First-principles data

| crystal | symmetry | system | theory | electron affinity [eV] |
|---|---|---|---|---|
| monoclinic Ca3Ag2F8 (calcium silver fluoride) | P2/m, No. 10 | (100) face, 20.0 Å film | GGA-PBEsol | 3.7 |